Computed values

With r²SCAN, we obtain for Cr6MnCoSn4 (I4mm) (remark: doubtful: it includes the strain energy of another functional's geometry) an energy of mixing from Cr3MnSn2 and Cr3CoSn2 in the P4mm structure of -13.37 meV/atom.